Computed values

anatase cell of 12 TiO$_{2}$ units in which erbium replaces 2 of the titanium atoms and 1 oxygen atom is missing, most stable of the configurations tested, unstressed P1 structure, axes as in ideal anatase with a ≤ b, single-domain constant-strain values at 0 K
functional: LDA
remark: the same calculation in r2SCAN+rVV10 missed its lab check
dielectric constant along a between fields of ±1 MV/cm: 45.8
electric-field-induced polarisation at 1 MV/cm along the stiffer of the ±a directions: 3.62 μC/cm2
energy storage density (ESD) at 1 MV/cm in the stiffer of the ±a directions: 1.76 J/cm³
P(1 MV/cm) − P(0) along a in the softer sense: 4.31 μC/cm2
energy-storage density W at E = 1 MV/cm (E ∥ a, softer sense): 2.21 J/cm³

clean (100) surface of MgO, B atom (bonded to 3 Cl, and to O of the surface) of intact adsorbed BCl3, adsorbed at an areal density of 0.71/nm²
functional: PBEsol ΔSCF on r2SCAN+rVV10 geometries
remark: not checked against measurements; a bond of the surface opens
B 1s BE shift from B with 3 bonded Cl neighbors in BCl$_{3}$ vapor: -2.55 eV

InGaZnO$_{4}$ in the amorphous state, Zn atom (bonded to 4 O at 1.93 to 2.03 Å) (the lower in coupling of 2 such), undefected host, quenched structure no. 8
functional: r2SCAN with semicore states
remark: such values missed their lab check; a learned potential made the glass
QCC C_Q for Zn-67: -14.7 MHz

dissociative electron ionisation of isolated C$_{6}$F$_{12}$O to CF$_{3}$CF$_{2}$C(O)C(CF$_{3}$)$_{2}$⁺ + F + 2e⁻ (cation rearranged), parent molecule: perfluoro(2-methyl-3-pentanone)
functional: B2GP-PLYP-D3(BJ)//ωB97X-D3(BJ)
remark: this method's mean absolute error is over its lab check's limit
thermodynamic threshold (T = 0 K): 12.38 eV

gas-phase dissociative electron attachment e⁻ + RuCpMe → RuMe⁻ + Cp
functional: ωB97M-V//ωB97X-D3(BJ)
remark: not checked against measurements; spin-contaminated
thermodynamic threshold (T = 0 K): 3.16 eV

the gas-phase dissociation RuO2Br2 → RuOBr2 + O
functional: CCSD(T)//ωB97X-D3(BJ)
remark: not checked against measurements; some of this molecule's thresholds have a large triples correction; a ground state's spin is unsure; spin-contaminated
dissociation energy at 0 K: 4.06 eV

α-cristobalite SiO2(101) with 4.9 single silanols per nm², etch step (*O)2Si(OH)2 + H2O(g) → (*O)Si(OH)3 + *OH (H2O breaking the Si-O back bond; once the site has reacted with 1 H2O), 1.63 nm² cell
functional: transition-state theory on HSE06-D3(BJ)//r2SCAN+rVV10
remark: r2SCAN+rVV10 missed its lab check on barriers; a higher saddle may lie on the way
log₁₀ of the barrier-crossing rate (s⁻¹ per free site) from the gas phase at 250 °C and 1 Torr: -6.1
log₁₀ of the barrier-crossing rate (s⁻¹ per free site) from the gas phase at 600 °C and 1 Torr: -3.1
base-10 logarithm of the first-order rate constant in s⁻¹ for reaction of the adsorbed reactant at 25 °C: -11.8
base-10 logarithm of the first-order rate constant in s⁻¹ for reaction of the adsorbed reactant at 250 °C: -1.6
base-10 logarithm of the first-order rate constant in s⁻¹ for reaction of the adsorbed reactant at 600 °C: 3.7

a-InGaZnO (In:Ga:Zn = 3:1:2), interstitial H (charge 0; as H on metal; nearest metals Zn at 1.7 Å, Zn at 1.8 Å, Zn at 3.0 Å, In at 3.6 Å and In at 3.7 Å)
functional: r²SCAN
remark: not checked against measurements; a learned potential made the glass; the structure isn't a minimum in HSE06; this form is never the stable one in HSE06
standard deviation of the full EPR spectrum due to In, Ga and H hyperfine splittings: 12.9 mT
rms EPR linewidth ΔB$_{rms}$ (whole pattern, In, Ga and H hyperfine structure, top-contributing nucleus left out): 11.5 mT
normalized participation ratio of the spin density (~170-atom cell): 0.065

reaction Al(iPr-amd)(C2H5)2* → Al(iPr-amd)(C2H5)* + C2H5* on Al/Co-terminated CoAl(110), iPr-amd: N,N'-diisopropylacetamidinate
functional: rev-vdW-DF2
remark: the saddle has no imaginary mode on a rigid slab
stretched Al-C bond length in the TS geometry (bond breaking): 2.33 Å
net Bader charge of the adsorbate at the transition state: -0.12 e
ΔE$_{ZPE}$‡ for the forward reaction: 0.05 eV

Mo(N(CH3)2)2 adsorbed on Si-terminated Mo3Si(110)
functional: rev-vdW-DF2
remark: this method missed its lab check
ΔE$_{f}$ [Mo(s), CH$_{4}$(g), NH$_{3}$(g), H$_{2}$(g) reference]: 2.35 eV

fcc-Cu(111)/bcc-Mo(110) (4 ML)/fcc-Cu(111) junction, bottom layer first, near-coincidence cell with 10, 8 and 10 surface unit cells, strain no more than 1.1%, twist angles between neighbouring crystals' close-packed directions θ$_{1}$ = 6°, θ$_{2}$ = 6°, parallel lead orientations (no twin)
functional: LAK + Landauer transport
remark: the same calculation in r2SCAN missed its lab check on sharp joins of pure metals; an idealized interface
area-specific resistance: 1.55 fΩ m²
R̄: 63.2 %
conductance per area from the Landauer formula: 0.4087 ×10¹⁵ S/m²

Al vacancy on Al-terminated D513 Ni2Al3(10-11), unreconstructed surface, lowest-energy termination
functional: RPBE
remark: not checked against measurements
effective formation energy (stoichiometric bulk reference, 300 °C): 0.42 eV

Al$_{2}$O$_{3}$ in the amorphous state, reaction Al-O + H2S → Al-SH + H-O of one molecule with one Al-O bond, attack at Al 5-fold coordinated by O, leaving O 3-fold coordinated by Al at 94° and 131° to the reacting bond, one 1.88 Å bond chosen for low TS and product energies
functional: transition-state theory on r2SCAN+rVV10
remark: not checked against measurements; a learned potential made the glass; other bonds change too; the attacked bond doesn't fully break; a higher saddle may lie on the way; no tunnelling or back reaction
log10 of the pre-exponential factor in s⁻¹ at 25 °C, including the zero-point contribution: 14.4
log10 of the pre-exponential factor in s⁻¹ at 400 °C, including the zero-point contribution: 13.6
log10 of the pre-exponential factor in s⁻¹ at 900 °C, including the zero-point contribution: 13.3

interstitial hydrogen close to the interface between Al$_{2}$O$_{3}$ and GaN(0001), 0.8 Å into GaN from interface 2, N face (000$\bar{1}$) of GaN against Al$_{2}$O$_{3}$, bonded to 1 N at charge +1 and to 3 Al at charge -1
functional: TASK
remark: one site in one model; a metastable level in HSE06; the H stays a proton, with its electrons on the stack's own atoms; its depth differs with its charge; the same calculation in HSE06 missed its lab check
E$_{t}$ − E$_{v}$ (0/-1), GaN: 0.55 eV

GeAsSe in Pnna, interstitial nickel atom
functional: r2SCAN+rVV10 with HSE06 band edges
remark: a lower state may be missing; less sure for a partly filled d or f shell
(0/+1) defect level above the top of the valence band: 0.90 eV
(0/+1) defect level below the bottom of the conduction band: 1.37 eV

otherwise H-covered 3C-SiC(001)-2×1, band of the Si-C stretch of CH bonded to C and Si (mixed with the motion of the slab's own bonds; 2 modes per cell) at the reacting site after the step C2H2(g) → C2H2* (at the two atoms of one dimer (bare Si and bare Si)), 1.5 nm² supercell
functional: r2SCAN+rVV10
remark: the product may have lower forms; less sure, as it couples to atoms that were held
relative weight of the specified vibration in the band: 61 %

C in Fd$\bar{3}$m, interstitial manganese atom, q = +1
functional: HSE06
remark: from a small supercell, whose images affect the defect strongly
on-site spring constant k$_{min}$ of manganese in the most compliant direction: 60.0 eV/Å²
on-site force constant of Mn along the intermediate principal axis: 65.2 eV/Å²
on-site spring constant k$_{max}$ of manganese in the direction of greatest stiffness: 65.2 eV/Å²

a-InGaZnO (In:Ga:Zn = 2:1:1), In atom (bonded to 6 O at 2.06 to 2.42 Å), undefected host, quenched structure no. 4
functional: r2SCAN with semicore states
remark: such values missed their lab check, which had only other elements; a learned potential made the glass
¹¹⁵In NQCC (C_Q): -302 MHz

(100) germanium with a 2×1 dimer reconstruction and every dimer atom singly H-terminated, etch step (*Ge)2(*GeH)GeH + HF(g) + H2O(g) → (*Ge)(*GeH)GeHF + *GeH + H2O(g) (HF breaking the Ge-Ge back bond, with H2O as the proton's relay), 1.28 nm² supercell
functional: rev-vdW-DF2//r2SCAN+rVV10
remark: r2SCAN+rVV10 missed its lab check on barriers
activation energy E$_{a}$ with respect to the adsorbed reactant state: 1.64 eV
transition state energy E$_{TS}$ referenced to the free reactants: 0.91 eV
backward barrier from the surface-bound products: 0.93 eV

RuCl2(CO)2 adsorbed on Ru(0001) already carrying 5.9 N adatoms per square nanometre, cell cross-section 1.02 nm^2
functional: r2SCAN+rVV10//rev-vdW-DF2
remark: the same calculation in rev-vdW-DF2 missed its lab check on clean surfaces
formation energy with Ru(s), CH$_{4}$(g), H$_{2}$O(g), HCl(g) and H$_{2}$(g) as reference species: 1.62 eV
adsorption energy relative to that on the clean surface (positive = destabilized): 1.82 eV

amorphous HfO$_{2}$ surface with an OH density of 6.7 nm⁻², reaction [C5H13O2Si]* + HfCp(NMe2)3 → NMe2* + [C5H13O2Si]Hf(C5H5)(NMe2)2* (HfCp(NMe2)3 = (cyclopentadienyl)tris(dimethylamido)hafnium) at a full inhibitor layer of trimethoxy(propyl)silane (bound by Si(nPr)(OMe)3 + H* → SiC5H13O2* + CH4O; 2.5 per nm²), 1.19 nm² slab cell, gas phase at 10 Pa
functional: transition-state theory on r2SCAN+rVV10
remark: not checked against measurements; from a constrained structure, not a true saddle; one patch of a glass that a learned potential made; the final products' energy is unknown; with estimated vibrations
log10 of the net rate per site in s⁻¹ at 150 °C, for this reaction in the absence of competing ones: -34.6
log10 of the net rate per site in s⁻¹ at 250 °C, for this reaction in the absence of competing ones: -29.3
log10 of the net rate per site in s⁻¹ at 350 °C, for this reaction in the absence of competing ones: -25.8

Rh in Fm$\bar{3}$m, surface step with line direction [011] on the (100) plane, unreconstructed, monatomic step, from vicinal (3 $\bar{1}$ 1), terrace width 4.0 Å
functional: LDA on rescaled PBEsol geometries
remark: the same calculation in r2SCAN+rVV10 missed its lab check
formation energy per step-edge period: 268 meV
formation energy per unit length of step edge: 101.0 meV/Å

(Bi, Ta) co-doped rutile TiO$_{2}$ with 1 Bi and 1 Ta on Ti sites in 8 formula units, most stable configuration found, fully relaxed cell, monoclinic Cm, parent rutile axes with a ≤ b, monodomain, constant strain, T = 0 K
functional: LDA
remark: the same calculation in r2SCAN+rVV10 missed its lab check; the cell is polar, so this may be a frozen ferroelectric's response; undoped rutile TiO2 comes out much too soft
isotropic average of the static dielectric tensor: 67.2
static dielectric constant along a: 65.9
ε$_{b}$(0): 65.9
static relative permittivity along the c axis: 69.9

Hf$_{0.5}$Zr$_{0.5}$O$_{2}$ in the polar orthorhombic Pca2_1 phase, (001) film, 0% biaxial strain, Hf$_{16}$Zr$_{16}$O$_{64}$ SQS cell, single domain, axis 1 = long axis, axis 3 ∥ P (fluorite reference)
functional: LDA
remark: not checked against measurements
elastic constant C$_{44}$: 92 GPa
elastic constant C$_{55}$: 98 GPa
elastic constant C$_{66}$: 138 GPa

a-InGaZnO (In:Ga:Zn = 5:1:6), O atom (bonded to 1 In and 3 Zn; to 1 In and 2 Zn without the defect; 3.92 Å from the defect) at interstitial H (charge -1; as a hydroxyl; nearest metals In at 2.5 Å, In at 2.6 Å, Zn at 2.6 Å, Zn at 2.7 Å and In at 2.9 Å)
functional: HSE06 on r2SCAN geometries
remark: such values missed their lab check; a learned potential made the glass; it may ionize in a larger cell; metals trap two of the electrons, and in HSE06 such forms are almost never as stable as charge +1; includes a lasting rearrangement of the glass
¹⁷O quadrupolar coupling constant C_Q: -2.93 MHz

reaction Al(CH3CH(CH2)CH3)(N(CH3)2)* → Al(N(CH3)2)* + CH3CH(CH2)CH3* on Al/Sc-terminated Al3Sc(111)
functional: rev-vdW-DF2
remark: this method puts whole depositions too far uphill
reaction energy with each species adsorbed separately: 0.66 eV

interstitial hydrogen in amorphous indium gallium zinc oxide (In:Ga:Zn = 1:3:2), defect charge -1, H bridging two In at 1.84 and 2.29 Å, H to nearest O 2.47 Å
functional: r²SCAN
remark: a learned potential made the glass; this method's wavenumbers just missed their lab check
harmonic ν$_{max}$ of H: 1446 cm⁻¹
Bader atomic charge of H: -0.47 e

δ-ZnCl$_{2}$ cut to expose its (100) plane, reaction Zn(CH3)2* → Zn vacancy + Zn(CH3)2(g) at a top Zn atom (originally bonded to 4 Cl), surface unit cell of 1.82 nm²
functional: r2SCAN+rVV10
remark: not checked against measurements; a state may be metastable
energy cost of releasing the etch product from the surface into the gas phase: 1.28 eV

Si replacing Mo at the coincidence heterointerface of the tetragonal polymorph of MoSi$_{2}$, (110) face, and the Ti-terminated (111) face of TiN, substituting on the most open Mo site, one antisite atom per 0.71 nm², matched at 4:9 surface cells, rotated by 0.1°, TiN strained by 0.9% and 0.6%
functional: r²SCAN
remark: not checked against measurements; an idealized interface, with no sites tried inside the TiN
ΔE$_{seg}$ from a substitutional site in bulk MoSi$_{2}$ (negative = attractive): -4.19 eV

amorphous In-Ga-Zn oxide (In:Ga:Zn = 2:2:1), 15 O atoms (those within 4 Å of the defect) at interstitial H (charge -1; as H on metal; nearest metals Zn at 1.9 Å, In at 1.9 Å, In at 2.1 Å, In at 3.2 Å and In at 3.3 Å)
functional: r²SCAN
remark: not checked against measurements; a learned potential made the glass; usually not the lowest form at this charge; without the cell's charged background, about 0.2 eV higher per unit of positive charge
mean initial-state chemical shift in O 1s binding energy with respect to the same sites in the defect-free host: -0.05 eV

L12 SnNi$_{3}$ in Pm$\bar{3}$m
functional: RPBE + Boltzmann transport with electron-phonon scattering
remark: the same calculation in r2SCAN missed its lab check on Hall coefficients for a constant mean free path
ordinary Hall coefficient R$_{0}$ in the weak-field limit at 295 K (negative for electron-like carriers): -31.6 ×10⁻¹⁰ m³/C
lattice-scattering-limited Hall mobility at 295 K: 83 cm²/Vs

CH$_{3}$N(C)CH(O)CHN(C)CH$_{3}$/Co(0001)
functional: rev-vdW-DF2
smallest bond length between C of the adsorbate and Co of the surface: 1.82 Å
smallest bond length between N of the adsorbate and Co of the surface: 2.12 Å
smallest bond length between O of the adsorbate and Co of the surface: 1.89 Å
longest C–N bond in the adsorbed species: 1.50 Å
C–C bond distance in the adsorbate: 1.53 Å
length of the C–O bond in the adsorbed state: 1.38 Å